Within r2SCAN meta-GGA, GaIn<sub>2</sub>N<sub>3</sub> (No. 38) is found to have a density of 6.895 g/cm³, a mean distance to the nearest neighbour of 2.061 Å, a lattice constant a of 4.820 Å, a lattice constant b of 3.613 Å, a lattice constant c of 18.89 Å and a mean distance from the In site to its first shell of neighbours of 2.163 Å.

Within r2SCAN meta-GGA, InAl3BAs5 (Cm) is found to have an electron effective mass of 0.39 m_e.

CrRh<sub>10</sub>V (No. 44) was studied in SevenNet-0 (machine-learned potential), where its lowest optical phonon at the zone centre (negative if imaginary) equals 88.51 cm⁻¹.

Within DFT (PBEsol), Hf3Ti3Ni4Zn2 (I4mm) (I4mm order with 44% unlike pairs) is found to have a volume of 14.9 Å³/atom.

Cr2AuSe4 (Fd-3m) (spins up-up-down-down) was studied in DFT (PBEsol), where its magnetic moment equals 0.00 μB/atom.

Within PET-OMat-S+D3(BJ) (machine-learned potential), Xe (No. 229) (at 4 GPa) is found to have a volume of 40.8 Å³/atom.

Ru<sub>2</sub>Si<sub>4</sub>TiW (No. 10) was studied in r2SCAN meta-GGA, where its density of states within about 0.2 eV of the Fermi level equals 0.497 states/eV per atom.

Cd<sub>4</sub>HgSe<sub>2</sub>Te<sub>3</sub> (No. 160) (+1.2% uniaxial strain along [11-20]) was studied in r2SCAN meta-GGA, where its volume equals 32.8 Å³/atom.